Simulation summary

- reaction N2H4* → NH2NH* + H* on Ru(0001) precovered with 0.6 cymene per nm², 1.59 nm² cell, cymene: p-cymene: harmonic transition-state theory on optB88-vdW//rev-vdW-DF2 (remark: the same calculation in rev-vdW-DF2 missed its lab check on clean surfaces' barriers) log10 of the forward rate constant in s⁻¹ (200 °C) 6.4, log10 of the forward rate constant in s⁻¹ (300 °C) 7.6, log10 of the forward rate constant in s⁻¹ (400 °C) 8.5, log10 of the backward rate constant in s⁻¹ (300 °C, per site at unit coverages) 0.5
- surface step MoCl* + H* → Mo* + HCl* on the Mo(321) surface: harmonic transition-state theory on optB88-vdW//rev-vdW-DF2 (remark: the same calculation in rev-vdW-DF2 missed its lab check on barriers; probably too high; only an estimate, as no saddle converged) log10 of the forward rate constant in s⁻¹ (200 °C, per site at unit coverages) -14.9, log10 of the forward rate constant in s⁻¹ (300 °C, per site at unit coverages) -9.7, log10 of the forward rate constant in s⁻¹ (400 °C, per site at unit coverages) -6.1
- conversion of adsorbed CHC(CF3)O and adsorbed oxygen into adsorbed CC(CF3)O and adsorbed OH on Rh(211): harmonic transition-state theory on optB88-vdW//rev-vdW-DF2 (remark: the same calculation in rev-vdW-DF2 missed its lab check on barriers) log10 of the forward rate constant in s⁻¹ (200 °C, per site at unit coverages) 5.4, log10 of the forward rate constant in s⁻¹ (300 °C, per site at unit coverages) 6.7, log10 of the forward rate constant in s⁻¹ (400 °C, per site at unit coverages) 7.6, log10 of the backward rate constant in s⁻¹ (300 °C, per site at unit coverages) 0.7